DFT results

LDA run on KBaI2Br (P4/mmm), at 1.5 GPa (remark: doubtful: it includes the strain energy of another functional's geometry) finished: enthalpy relative to the Pmmm phase = 60.68 meV per atom